Simulation summary

Crystal; Case; Method; Remark; Contribution of the gas-phase electronic energy to Δ‡G at T = 25 °C [kJ mol⁻¹]; Implicit-solvent correction to the activation free energy at 25 °C [kJ mol⁻¹]; Zero-point correction to the Gibbs free energy barrier at 25 °C [kJ mol⁻¹]; Thermal enthalpy part of the Gibbs energy barrier at 25 °C [kJ mol⁻¹]; −TΔS contribution to ΔG‡ at 25 °C [kJ mol⁻¹]
aqueous-phase Si–O bond-breaking reaction between HF and Si(OH)3-OH; no further explicit waters, etchant at 1 mol/L, associative path; ωB97M-V/SMD//B3LYP-D4; this method missed its lab check; 53.5; 0.3; 9.1; -3.8; 35.2